ordered In0.5Al0.5Sb (P3m1), ε_biax = +1.2% in the (0001) plane / SevenNet-0 (machine-learned potential) / lowest zone-centre optic mode frequency (negative when imaginary) 46.34 1/cm
GaS (R-3m), -3% axial strain along [1-100] at fixed cross-section / PBE+D3(BJ) / lowest zone-centre optic mode frequency (negative when imaginary) 69.48 1/cm
ZrCuAl4 (Cmme) / EAM (force field) (remark: doubtful: it relaxed to a cell whose proportions differ from the given one's by over 8%) / lowest zone-centre optic mode frequency (negative when imaginary) -81.57 1/cm
RhCoAl4 (P4/mmm) / MACE-MPA-0 (machine-learned potential) / lowest zone-centre optic mode frequency (negative when imaginary) 121.4 1/cm
BO2N, free-standing 2D crystal, uniaxially strained in-plane by +1%, normal to a shortest lattice vector, remaining dimensions unchanged / DFT-PBEsol / lowest zone-centre optic mode frequency (negative when imaginary) 201.3 1/cm
PdAuSn6Bi2 (C2) / MACE-MPA-0 (machine-learned potential) / lowest zone-centre optic mode frequency (negative when imaginary) 28.67 1/cm
Y2ScInN4 (R-3m) / MACE-MPA-0 (machine-learned potential) / lowest zone-centre optic mode frequency (negative when imaginary) 79.26 1/cm
ordered Ge1.5Sn1.5N4 (P-6) / PET-OMat-S (machine-learned potential) / lowest zone-centre optic mode frequency (negative when imaginary) -147.2 1/cm
La2MnFeO6 (Fm-3m) / PET-OMat-S (machine-learned potential) / lowest zone-centre optic mode frequency (negative when imaginary) -208.9 1/cm
Hg2SSe (P3m1) / PET-MAD-S 1.6 (machine-learned potential) / lowest zone-centre optic mode frequency (negative when imaginary) 12.68 1/cm
HgIn2S4 (P-42m) / DFT-PBE / lowest zone-centre optic mode frequency (negative when imaginary) 42.10 1/cm
L10 AuAg, (100) biaxial strain, ε∥ = +1%, ε⊥ = 0 / EAM (force field) / lowest zone-centre optic mode frequency (negative when imaginary) 91.24 1/cm
HfNbC2 (P-6m2), fixed TiNbC2 cell / PET-OMat-S (machine-learned potential) / lowest zone-centre optic mode frequency (negative when imaginary) 127.2 1/cm
ordered TiSi0.5Ge0.5 (P2/m), -3.6% [100] uniaxial strain / DFT-PBE / lowest zone-centre optic mode frequency (negative when imaginary) 95.37 1/cm
Mn3Ge (Pm-3m), fixed Ni3Ge cell / PET-OMat-S (machine-learned potential) / lowest zone-centre optic mode frequency (negative when imaginary) 197.0 1/cm
9R Li (R-3m), +2% uniaxial strain along [0001] / MEAM (force field) / lowest zone-centre optic mode frequency (negative when imaginary) 98.54 1/cm
Ti8Si5Ge3 (Pm) / MACE-MPA-0 (machine-learned potential) / lowest zone-centre optic mode frequency (negative when imaginary) 42.62 1/cm
WC-type TaN, ε_biax = -2.4% in the (0001) plane / DFT-PBE / lowest zone-centre optic mode frequency (negative when imaginary) 541.4 1/cm
VCoSi (F-43m), (001) biaxial strain, ε∥ = -3%, ε⊥ = 0 / DFT-PBEsol / lowest zone-centre optic mode frequency (negative when imaginary) 328.8 1/cm
ordered Sn3Sb0.5As1.5 (R-3m) / PET-OMat-S (machine-learned potential) / lowest zone-centre optic mode frequency (negative when imaginary) 25.45 1/cm
ThHg2 (P63/mmc) / DFT (r2SCAN) / lowest zone-centre optic mode frequency (negative when imaginary) 57.80 1/cm
In2AlP2Sb (Imm2), ε_biax = +1.5% in the (100) plane / DFT-PBEsol / lowest zone-centre optic mode frequency (negative when imaginary) 48.34 1/cm
3R-MoSe2 / rev-vdW-DF2 / lowest zone-centre optic mode frequency (negative when imaginary) 165.1 1/cm
rhombohedral Sb2Se3 (R-3m) / PBE+D3(BJ) / lowest zone-centre optic mode frequency (negative when imaginary) 54.69 1/cm
MoTe2, free-standing 2D crystal, biaxial strain ε∥ = -2.4% / DFT (LDA) / lowest zone-centre optic mode frequency (negative when imaginary) 119.9 1/cm
half-Heusler TiPtGe / DFT-PBEsol / lowest zone-centre optic mode frequency (negative when imaginary) 198.3 1/cm / average ε∞ 19.15 / polarization-averaged long-wavelength refractive index 4.376 / double refraction (ne − no) 0.000
ordered Zr0.5Ti0.5O2 (I-4m2), ε_biax = +2% in the (001) plane / DFT-PBE / lowest zone-centre optic mode frequency (negative when imaginary) -232.8 1/cm / average ε∞ 5.639
CdI2, free-standing 2D crystal / DFT-PBEsol / lowest zone-centre optic mode frequency (negative when imaginary) 51.57 1/cm
LiCo2O4 (Imma) / PET-OMat-S (machine-learned potential) (remark: not the ground state) / lowest zone-centre optic mode frequency (negative when imaginary) 148.7 1/cm
1T-HfSe2 (P-3m1) / r2SCAN+rVV10 / lowest zone-centre optic mode frequency (negative when imaginary) 105.2 1/cm
γ-TiAl (P4/mmm) / SCAN (remark: doubtful: differences from other cells or methods may come from unequal k-meshes, smearings or other settings) / lowest zone-centre optic mode frequency (negative when imaginary) 280.4 1/cm
ZrSiTe (P4/nmm), -3% axial strain along [110] at fixed cross-section / PBE+D3(BJ) / lowest zone-centre optic mode frequency (negative when imaginary) 89.20 1/cm